Simulation summary

Compound	Space group	System	Method	Remark	Result
rhombohedral ordered W0.875Mo0.125	R-3m	(0001) surface plane	r2SCAN meta-GGA	-	surface energy 3.71 J/m2
orthorhombic Ca2ZrO4 (calcium zirconium oxide)	Pbam	-	r2SCAN meta-GGA	-	formation energy -3.49 eV/atom
Bi2InSe4I	Cmcm	(001) surface	r2SCAN+rVV10	-	surface energy 0.27 J/m2
MoRu2	Cmcm	(010) surface	r2SCAN meta-GGA	-	surface energy 2.61 J/m2
PbLu2S4	Pnma	-	r2SCAN meta-GGA	-	magnetic moment 0.00 μB/atom
orthorhombic ordered In0.5Al0.5N	Pna2_1	(1 2 0) surface plane	r2SCAN meta-GGA	-	surface energy 1.87 J/m2
K2WSe4	Pnma	-	r2SCAN+rVV10	-	shear modulus 9 GPa; Young's modulus 23 GPa
orthorhombic strontium tetraborate (SrB4O7)	Pmn2_1	-	r2SCAN meta-GGA	-	magnetic moment 0.00 μB/atom
Y5AlSe4	I4/m	(310) surface	r2SCAN meta-GGA	-	work function 3.05 eV
trigonal CuTa2S4 (copper tantalum sulfide)	P3m1	-	the RPA on a reaction (on r2SCAN's orbitals, with some energies from r2SCAN+rVV10)	from its rivals	mean voltage with Li down to 0.05 V by the RPA 1.39 V
tetragonal intermetallic Sm2Ru5Ga9	I4/mmm	(1 0 2) surface plane	r2SCAN meta-GGA	-	surface energy 1.65 J/m2
monoclinic intermetallic FeCo4Ga	C2/m	(0 0 1) surface plane	r2SCAN meta-GGA	-	surface energy 2.19 J/m2